First-principles data

double perovskite Ba₂LuNbO₆
functional: DFT (PBE)
formation energy: -3.10 eV/atom

monoclinic MgSiO₂(OH)₂ [Pm, No. 6]
functional: r2SCAN meta-GGA
bulk modulus: 153 GPa

rhombohedral thallous chlorate [R3m, No. 160]
functional: HSE06 hybrid DFT
calculated least direct gap: 5.55 eV
density: 4.97 g/cm³
energy above competing phases: 202 meV/atom
experimental value: density 5.5 g/cm³ (trigonal)

rhombohedral dilead trioxide [R3̄c, No. 167], gap: HSE06, wavelength: 589, thickness: 500
functional: r2SCAN with independent particles and HSE06's gap
electronic permittivity by independent particles: 5.13

vanadium(IV) oxide(M1)
functional: r2SCAN+U
density: 4.65 g/cm³
energy above competing phases: -8 meV/atom
experimental value: density 4.65 g/cm³ (monoclinic, X-ray density)

trigonal NiTc₂O₈ [P3̄m1, No. 164]
functional: r2SCAN+U
remark: the magnetic order is undecided
largest atomic moment: 1.71 μB
magnetisation: 0.13 T
lead of parallel spins over the best other order: 0.0 meV per magnetic atom

orthorhombic lutetium oxide chloride [Amm2, No. 38]
functional: r2SCAN meta-GGA
electronic permittivity by r2SCAN: 3.47

TlFeF4 [P21/m]
functional: r2SCAN+U
density: 5.79 g/cm³
energy above competing phases: 6 meV/atom

tetragonal Na₂CaGeO₄ [I4̄2m, No. 121]
functional: r2SCAN meta-GGA
density: 3.12 g/cm³
energy above competing phases: 73 meV/atom
cohesive energy: 4.64 eV/atom

hexagonal KCuSe [P6₃/mmc, No. 194]
functional: HSE06 hybrid DFT
net magnetic moment: 0.00 μB/atom

rhombohedral strontium diiodide [R3̄, No. 148]
functional: HSE06 hybrid DFT
calculated band gap: 5.00 eV

TaIr [P4/mmm], (101) surface
functional: r2SCAN meta-GGA
surface energy: 2.45 J/m2

cubic FeOs [Pm3̄m, No. 221]
functional: r2SCAN meta-GGA
density: 15.78 g/cm³
cohesive energy: 6.26 eV/atom
states at Fermi level: 0.757 per eV per atom

LiAu3Sn4 [P63mc]
functional: DFT (PBE)
density: 9.35 g/cm³
energy above competing phases: -30 meV/atom
cohesive energy: 3.21 eV/atom
states at Fermi level: 0.30 per eV per atom

KBiP2Se6 [P21]
functional: r2SCAN+rVV10
density: 4.82 g/cm³
energy above competing phases: -28 meV/atom
cohesive energy: 3.17 eV/atom

MoCl3 [R32]
functional: r2SCAN+U+rVV10
largest atomic moment: 2.14 μB
magnetisation: 0.00 T
lead of parallel spins over the best other order: -43 meV per magnetic atom